Crystal; Symmetry; Theory; Distance to the next valence band [eV]
Rb5IBr4; Immm; r2SCAN+rVV10; 0.00
C17H13F4NO; P-1; r2SCAN+rVV10; 0.12
Rb3P; P63/mmc; r2SCAN+rVV10; 0.00
Ba5Nb2O9(O2); C2/c; r²SCAN; 0.00
TlCaLaBr6; P-31c; r2SCAN+rVV10; 0.37
Cs2PbCd2Se4; C2/m; r2SCAN+rVV10; 0.69
Ag3In(AsO4)2; C2/m; r²SCAN; 0.37
NaAlTi3O8; Cm; r²SCAN; 0.19
Ba3Rh(BO3)3; R-3; r²SCAN; 0.14
Ba3(SH)4S; P-3m1; r2SCAN+rVV10; 0.00
C5H5ClN2; P21/c; r2SCAN+rVV10; 0.05
C8H17N3O5; P21; r2SCAN+rVV10; 0.00